Formula	Space group	Theory	Result
Hf<sub>4</sub>CoGa	#97	r2SCAN meta-GGA	hafnium electric field gradient (V<sub>zz</sub>) 14.9 ×10²¹ V/m²; hafnium electric field gradient (EFG) asymmetry parameter 0.54; modulus of the hafnium nuclear quadrupole coupling e²Qq/h 1210 MHz; highest nuclear quadrupole resonance frequency of hafnium 252 MHz; cobalt electric field gradient (V<sub>zz</sub>) 2.25 ×10²¹ V/m²; cobalt electric field gradient (EFG) asymmetry parameter 0.00
K<sub>2</sub>MoI<sub>4</sub>O<sub>14</sub>	#15	r2SCAN meta-GGA	potassium electric field gradient (V<sub>zz</sub>) 1.75 ×10²¹ V/m²; potassium electric field gradient (EFG) asymmetry parameter 0.76; modulus of the potassium nuclear quadrupole coupling e²Qq/h 2.55 MHz; highest nuclear quadrupole resonance frequency of potassium 1.40 MHz; molybdenum electric field gradient (V<sub>zz</sub>) 6.26 ×10²¹ V/m²; molybdenum electric field gradient (EFG) asymmetry parameter 0.62
Ba<sub>2</sub>ZnF<sub>6</sub>	#64	r2SCAN meta-GGA	barium electric field gradient (V<sub>zz</sub>) 3.43 ×10²¹ V/m²; barium electric field gradient (EFG) asymmetry parameter 0.57; modulus of the barium nuclear quadrupole coupling e²Qq/h 19.6 MHz; highest nuclear quadrupole resonance frequency of barium 10.3 MHz; zinc electric field gradient (V<sub>zz</sub>) -6.30 ×10²¹ V/m²; zinc electric field gradient (EFG) asymmetry parameter 0.00
weberite-type Y<sub>3</sub>TaO<sub>7</sub>	#20	r2SCAN meta-GGA	tantalum electric field gradient (V<sub>zz</sub>) 29.1 ×10²¹ V/m²; tantalum electric field gradient (EFG) asymmetry parameter 0.07; modulus of the tantalum nuclear quadrupole coupling e²Qq/h 2227 MHz; highest nuclear quadrupole resonance frequency of tantalum 477 MHz
Tl<sub>2</sub>Cr<sub>3</sub>S<sub>6</sub>	#12	r2SCAN meta-GGA	thallium electric field gradient (V<sub>zz</sub>) -12.5 ×10²¹ V/m²; thallium electric field gradient (EFG) asymmetry parameter 0.15
MgPd2	Pnma	r2SCAN meta-GGA	magnesium electric field gradient (V<sub>zz</sub>) 0.38 ×10²¹ V/m²; magnesium electric field gradient (EFG) asymmetry parameter 0.55; modulus of the magnesium nuclear quadrupole coupling e²Qq/h 1.81 MHz; highest nuclear quadrupole resonance frequency of magnesium 0.516 MHz
(NO)(SO<sub>3</sub>Cl)	#14	r2SCAN+rVV10	nitrogen electric field gradient (V<sub>zz</sub>) -12.5 ×10²¹ V/m²; nitrogen electric field gradient (EFG) asymmetry parameter 0.07; modulus of the nitrogen nuclear quadrupole coupling e²Qq/h 6.20 MHz; highest nuclear quadrupole resonance frequency of nitrogen 4.75 MHz; sulfur electric field gradient (V<sub>zz</sub>) 6.78 ×10²¹ V/m²; sulfur electric field gradient (EFG) asymmetry parameter 0.24
Zn<sub>2</sub>Sn<sub>3</sub>O<sub>8</sub>	#12	r2SCAN meta-GGA	zinc electric field gradient (V<sub>zz</sub>) 1.93 ×10²¹ V/m²; zinc electric field gradient (EFG) asymmetry parameter 0.61; modulus of the zinc nuclear quadrupole coupling e²Qq/h 5.71 MHz; highest nuclear quadrupole resonance frequency of zinc 1.61 MHz
YCoGa3	Pnma	r2SCAN meta-GGA	yttrium electric field gradient (V<sub>zz</sub>) 5.05 ×10²¹ V/m²; yttrium electric field gradient (EFG) asymmetry parameter 0.58; cobalt electric field gradient (V<sub>zz</sub>) 1.94 ×10²¹ V/m²; cobalt electric field gradient (EFG) asymmetry parameter 0.48; modulus of the cobalt nuclear quadrupole coupling e²Qq/h 19.8 MHz; highest nuclear quadrupole resonance frequency of cobalt 4.13 MHz
FeV<sub>3</sub>S<sub>6</sub>	#182	r2SCAN meta-GGA	iron electric field gradient (V<sub>zz</sub>) 12.8 ×10²¹ V/m²; iron electric field gradient (EFG) asymmetry parameter 0.28; sulfur electric field gradient (V<sub>zz</sub>) 3.39 ×10²¹ V/m²; sulfur electric field gradient (EFG) asymmetry parameter 0.81; modulus of the sulfur nuclear quadrupole coupling e²Qq/h 5.68 MHz; highest nuclear quadrupole resonance frequency of sulfur 3.13 MHz
KCaP<sub>3</sub>O<sub>9</sub>	#62	r2SCAN meta-GGA	potassium electric field gradient (V<sub>zz</sub>) -0.89 ×10²¹ V/m²; potassium electric field gradient (EFG) asymmetry parameter 0.88; modulus of the potassium nuclear quadrupole coupling e²Qq/h 1.29 MHz; highest nuclear quadrupole resonance frequency of potassium 0.724 MHz; calcium electric field gradient (V<sub>zz</sub>) 1.09 ×10²¹ V/m²; calcium electric field gradient (EFG) asymmetry parameter 0.75
CoAuSb<sub>2</sub>	#164	r2SCAN meta-GGA	cobalt electric field gradient (V<sub>zz</sub>) 3.05 ×10²¹ V/m²; cobalt electric field gradient (EFG) asymmetry parameter 0.00; modulus of the cobalt nuclear quadrupole coupling e²Qq/h 30.9 MHz; highest nuclear quadrupole resonance frequency of cobalt 6.63 MHz; antimony electric field gradient (V<sub>zz</sub>) 10.6 ×10²¹ V/m²; antimony electric field gradient (EFG) asymmetry parameter 0.00